compound & symmetry & case & functional & remark & result \\
\hline
MoSi2 (molybdenum disilicide) & I4/mmm & isolated [100] wire in vacuum, 0.56 nm in diameter,, periodic Mo2Si4 cell of 6 atoms, current parallel to the wire, at 300 K & RPBE on rescaled r2SCAN geometries & not checked against measurements; partly reconstructed from the ideal cut & G_ball (ΔEF = -0.2 eV) 3.27 G₀; G_ball (ΔEF = -0.1 eV) 1.99 G₀; G_ball (ΔEF = +0.1 eV) 2.37 G₀; G_ball (ΔEF = +0.2 eV) 3.95 G₀ \\
PtSi (platinum silicide) & Pnma & isolated [010] wire in vacuum, 0.46 nm in diameter,, periodic Pt2Si2 cell of 4 atoms, current parallel to the wire, at 300 K & RPBE on rescaled r2SCAN geometries & not checked against measurements; the relaxation wasn't fully converged; functionals differ widely on its moments; its moments gain little, and may vanish with more k-points & G_ball 2.96 G₀; conductance per unit cross-section in the ballistic limit 1.35 ×10¹⁵ S/m²; ballistic conductance per area normalized to the bulk value 3.16; conductivity relative to bulk at the same constant relaxation time 2.61; majority-spin ballistic conductance fraction G_maj/(G_maj + G_min) 50 % \\
Rh (rhodium) & Fm-3m & isolated [111] wire in vacuum, 0.56 nm in diameter,, 12 atoms per unit cell, T = 300 K, transport along the wire axis & r2SCAN meta-GGA & not checked against measurements; a lower magnetic state may have been missed; magnetic here, unlike the bulk, perhaps spuriously; another spin state competes & G_ball (ΔEF = -0.2 eV) 2.91 G₀; G_ball (ΔEF = -0.1 eV) 3.24 G₀; G_ball (ΔEF = +0.1 eV) 2.55 G₀; G_ball (ΔEF = +0.2 eV) 2.04 G₀ \\
Al (aluminum) & Fm-3m & isolated [110] wire in vacuum, 1.47 nm in diameter,, 30 atoms per unit cell, T = 300 K, transport along the wire axis & r2SCAN meta-GGA & not checked against measurements & G_ball (ΔEF = -0.2 eV) 29.4 G₀; G_ball (ΔEF = -0.1 eV) 23.8 G₀; G_ball (ΔEF = +0.1 eV) 21.8 G₀; G_ball (ΔEF = +0.2 eV) 24.8 G₀ \\